Simulation summary

When Ta on the Zr site complexed with C on the O site in monoclinic zirconium(IV) oxide (charge 0, spin 1/2, on the O site with 4 Zr at a mean 2.21 Å, about C1 symmetry, nucleus: Zr with 6 O at 2.04 to 2.29 Å and 1 C at 2.35 Å, 2.35 Å from the atom with the most spin) is calculated with r2SCAN on HSE06 geometries (remark: hardly checked against measurements for such a metal; this charge is never the stable one; the isotropic part lacks core polarization; in a test radical the isotropic part was over 25% off the all-electron value), the Zr-91 spin-dipolar hyperfine constant A<sub>dip</sub> (A∥ = A<sub>iso</sub> + 2A_dip) is -14.4 MHz.